Calculations on an O atom (of a hydroxyl; neighbours Zn at 2.08 Å (which has 5 O), In at 2.10 Å (5 O), Zn at 2.22 Å (4 O); H at 1.016 Å; 1.02 Å from the defect) at interstitial H (charge -1; as a hydroxyl; nearest metals Zn at 2.2 Å, In at 2.4 Å, Zn at 2.4 Å, Zn at 2.7 Å and Zn at 3.0 Å) in amorphous In-Ga-Zn-O (In:Ga:Zn = 1:1:2) with HSE06 on r2SCAN geometries (remark: such values missed their lab check; a learned potential made the glass; it may ionize in a larger cell; metals trap two of the electrons, and in HSE06 such forms are almost never as stable as charge +1) yield a quadrupole coupling C_Q of ¹⁷O of 5.36 MHz and a field-gradient asymmetry η of 0.49. Calculations on the gas-phase dissociative ionization e⁻ + NbO(OH)(OiPr)2 → NbO(OH)(OiPr) + OiPr⁺ (rearranged) + 2 e⁻ with ωB97M-V//ωB97X-D3(BJ) (remark: not checked against measurements) yield a thermochemical threshold energy at 0 K of 10.24 eV. With PBEsol + non-self-consistent spin-orbit coupling on rescaled r2SCAN geometries, we obtain for a free-standing 1.86 nm thick (110) film of RuSi (Pm-3m) (9 atomic layers, 300 K, current along [001]) (remark: not checked against measurements) a ballistic conductance per width of 15.5 G₀/nm, a ballistic conductance per cross-sectional area of 0.649 ×10¹⁵ S/m², a ratio to the bulk's ballistic conductance per area of 1.48 and a ratio to the bulk's conductivity (at the same constant relaxation time) of 1.02. Calculations on V_La-Hf_La in A-lanthanum sesquioxide (charge +1, spin 1/2, about C1 symmetry, nucleus: Hf with 6 O at 2.09 to 2.17 Å, part of the defect, 3.99 Å from the atom with the most spin) with DD-PBE0 on HSE06 geometries (remark: a lower, rearranged state exists) yield a net spin on the atom (in its Voronoi cell) of 0.000 electrons. Calculations on substitutional As on the Ta site 0.9 Å below the N-terminated ε-TaN(10-11) surface (As displaced from the lattice site after relaxation) with rev-vdW-DF2 (remark: this method missed its lab check on pure metals; metastable, as a structure with a displaced host atom lies lower) yield a substitution energy (As taken from gaseous AsH3 minus 3/2 H2, Ta returned to solid Ta) of 1.62 eV and a segregation energy (from the like site 3.3 Å deep, negative if this site is favored) of -1.90 eV. Calculations on Ti_Al-Si_Al in AlN (aluminium nitride) (charge -1, spin 3/2, about C1 symmetry, nucleus: Ti with 4 N at 2.07 to 2.24 Å, part of the defect and with the most spin) with r2SCAN on HSE06 geometries (remark: transition-metal guests' couplings missed their lab check; the orbital term is left out, and may be large; in a test radical the isotropic part was over 25% off the all-electron value) yield an axial ⁴⁷Ti hyperfine coupling b (A∥ = a + 2b) of -1.68 MHz. With transition-state theory with Eckart tunneling on r2SCAN-D4//ωB97X-D3(BJ), we obtain for the protonolysis reaction SnH(CH3)3(g) + H2(g) → SnH2(CH3)2(g) + CH4(g) (remark: the same calculation in ωB97M-V missed its lab check on rates) a log10 of the rate constant in cm³ molecule⁻¹ s⁻¹ (100 °C, high-pressure limit) of -45.5, a log10 of the rate constant in cm³ molecule⁻¹ s⁻¹ (200 °C, high-pressure limit) of -39.2, a log10 of the rate constant in cm³ molecule⁻¹ s⁻¹ (300 °C, high-pressure limit) of -34.6 and a log10 of the rate constant in cm³ molecule⁻¹ s⁻¹ (400 °C, high-pressure limit) of -31.3. With PBEsol, we obtain for Ag interface diffusion at the Cu(111) ∥ TaN(0001) CSL interface (WC-type TaN, N termination) (4:3 heterointerface supercell, azimuthal angle 30°, misfit strain of -0.6% and -0.6% accommodated in TaN) (remark: the same calculation in r2SCAN missed its lab check; an idealized interface) a migration barrier of the pair of substitutional Ag and a vacancy on Cu sites (along [-101]) of 0.99 eV and a migration barrier of the pair of substitutional Ag and a vacancy on Cu sites (along [1-21]) of 0.99 eV. With binary-encounter-Bethe (BEB) theory on G0W0 levels//ωB97X-D3(BJ), we obtain for gaseous GaH(OMe)2 (name: hydridodimethoxogallium) (remark: not checked against measurements) an electron energy at the peak of the ionization cross section of 84 eV. With r2SCAN ΔSCF on r2SCAN+rVV10 geometries, we obtain for an N atom (bonded to 2 C and Ga; accepting an H bond from O) of intact adsorbed Ga(NMe2)3 on amorphous InGaZnO4 with 6.9 OH per nm² (coverage 0.86 per nm²) (remark: its lab check passed, but had no case like this; one small patch, and a learned potential made the glass; the surface is metastable, as it has a lower form; a bond of the surface opens) a core-level N 1s binding energy (from the vacuum level of the adsorbate-free surface, calibrated to one measured line) of 403.33 eV. Calculations on Mn substituting for Al at the Σ5 (210)[001] symmetric tilt grain boundary in NiAl with the CsCl structure (solute on the roomiest Al site, 0.73 nm² of boundary per solute atom) with r2SCAN (remark: not checked against measurements) yield a segregation energy from a substitutional site in bulk NiAl (negative if bound) of -0.08 eV. With harmonic transition-state theory on r2SCAN+rVV10//rev-vdW-DF2, we obtain for the reaction CH3CH2I* → CH2CH2I* + H* on Ru(0001) precovered with 1.9 (MeCp) per nm² (1.59 nm² cell) (remark: the same calculation in rev-vdW-DF2 missed its lab check on clean surfaces' barriers; any barrier to entering the layer is left out; the saddle is mainly another motion than the bond's breaking; further bonds break past the saddle) a log10 of the reaction probability per collision from the gas (300 °C, if the layer doesn't block it) of 0.0. With G0W0@ωB97X-D3(BJ)//ωB97X-D3(BJ), we obtain for gaseous InMe2(OMe) (name: methoxodimethylindium) (remark: not checked against measurements) a binding energy of occupied level 8 (counted from the highest, with levels of like energy grouped) of 15.1 eV, a binding energy of occupied level 9 (counted from the highest, with levels of like energy grouped) of 20.9 eV, a binding energy of occupied level 10 (counted from the highest, with levels of like energy grouped) of 21.8 eV, a binding energy of occupied level 11 (counted from the highest, with levels of like energy grouped) of 24.2 eV and a binding energy of occupied level 12 (counted from the highest, with levels of like energy grouped) of 29.3 eV. With LDA, we obtain for polar orthorhombic (Pca21) ZrO2 with Y on 3.12% of the cation sites, Gd on 3.12% of the cation sites and compensating vacancies on 1.56% of the O sites (stress-free, one quasi-random Zr30YGdO63 cell, single domain, axis 1 the long one and 3 along the polarization as counted from fluorite) (remark: not checked against measurements) a piezoelectric constant e33 of -1.70 C/m², a piezoelectric constant e31 of -0.78 C/m², a piezoelectric constant e32 of -1.66 C/m², a piezoelectric constant e15 of -0.09 C/m² and a piezoelectric constant e24 of 0.76 C/m². Calculations on SiH2Cl2* dissociation into SiH2Cl* and Cl* on Si-terminated NbSi2(10-12) with 6.5 preadsorbed Br atoms per nm² (surface cell area 1.53 nm²) with harmonic transition-state theory on rev-vdW-DF2 (remark: this method missed its lab check on clean surfaces' barriers; the surface itself rearranges; an adsorbed state may be short-lived; the layer rearranges into a higher form than its reference, and a lower one may exist; only an estimate, as no saddle converged) yield a log10 of the forward rate constant in s⁻¹ (200 °C) of -0.6, a log10 of the forward rate constant in s⁻¹ (300 °C) of 1.4 and a log10 of the forward rate constant in s⁻¹ (400 °C) of 2.7. With r2SCAN, we obtain for Li_Ga-In_Ga in GaN (gallium mononitride) (charge -2, Cs symmetry, local vibrational mode: the 8th highest of 9, in a phonon gap) (remark: its lab check passed, but had no case like this) a harmonic wavenumber of 426 cm-1 and a harmonic wavenumber (⁶Li in place of ⁷Li at the defect's Li) of 434 cm-1. With RPBE, we obtain for Hf on Si's site near Si on Co's site in CoSi2 (cobalt disilicide) (#225) (remark: not checked against measurements) a formation energy relative to that of off-center Hf on Co's site of -0.52 eV. Calculations on CH2CH2OH adsorbed on CH2CHCH2-precovered Ir(111) with 2.9 CH2CHCH2 per nm² (surface cell area 1.03 nm²) with optB88-vdW//rev-vdW-DF2 (remark: the same calculation in rev-vdW-DF2 missed its lab check on clean surfaces) yield a formation energy (against CH4(g), H2O(g) and H2(g)) of 1.56 eV and a change in adsorption energy from the clean surface (positive if weaker) of 0.43 eV. With ωB97M-V/SMD//B3LYP-D4, we obtain for Si–Si bond rupture on H₂O attack in aqueous medium (silicon represented by the cluster SiH(SiH3)2–SiH3) (no additional explicit H2O molecules, 1 mol/L etchant, direct route without an adduct) (remark: this method missed its lab check) an electronic energy of the reactant complex relative to the separated reactants of -9.4 kJ/mol, an electronic energy of the transition state relative to the separated reactants (Si-O forms, Si-Si breaks and H transfer) of 150.6 kJ/mol and an electronic energy of the product complex relative to the separated reactants of -56.4 kJ/mol. Calculations on Mn migration by the vacancy mechanism in Ti2CN (I41/amd) (an ordered alloy, on Ti's site, paired with a vacancy of Ti) with PBEsol on r2SCAN geometries (remark: the same calculation in r2SCAN missed its lab check; diffusion in real samples may be far faster) yield an activation energy of diffusion with equilibrium vacancies (against bulk Ti) of 9.79 eV. Calculations on the reaction O-H* + SnMe(NMe2)3 → O-SnMe(NMe2)2* + HNMe2 (first ligand exchange) on hydroxylated α-Al2O3(0001) (15.3 bridging OH nm⁻²) (1.37 nm² supercell) with r2SCAN+rVV10 yield a highest occupied level of the slab (before the step, relative to vacuum) of -5.57 eV, a lowest unoccupied level of the slab (before the step, relative to vacuum) of -0.60 eV and a change in the cell's outward dipole (at the transition state, from the surface before the step) of -0.17 e Å. Calculations on the band of the Si-O stretch of OH bonded to Hf and Si (one mode per cell) at the reacting site after the step O-HfCl3* + MeNH2 → O-HfCl2(NHMe)* + HCl (earlier: HfCl4 binds at O-H and loses Cl as HCl) on α-cristobalite SiO2(101) with a single-silanol density of 4.9 nm⁻² (cell area 1.6 nm²) with r2SCAN+rVV10 (remark: such values missed their lab check in r2SCAN+rVV10; the product may have lower forms) yield a harmonic wavenumber of 836 cm-1. With PBEsol on r2SCAN geometries, we obtain for substitutional beryllium on an tantalum site in a-Ta4N5 (unweighted average over sites) (remark: not checked against measurements; a learned potential made the glass; some hops don't start from their lowest state; only 2 sites gave a value; sites were chosen for an easy hop of the host's atom) a barrier to hop into a neighbouring Ta vacancy of 0.22 eV. Calculations on the aqueous cleavage of the Si-O bond of Si(OH)3-OTi(OH)3 (a cluster model of a silicate of Ti) by acid hydrolysis with H3O⁺ (3 further explicit waters, etchant at 1 mol/L, associative path) with B3LYP-D4/C-PCM (remark: this method missed its lab check; the metal has fewer neighbors than in many solids, so may react far more easily than its film; the metal may hold too few waters; forms with a further bridge, which can be much lower, were left out) yield a Gibbs energy rise at 25 °C (between the two points that set ωB97M-V's barrier) of 74.7 kJ/mol.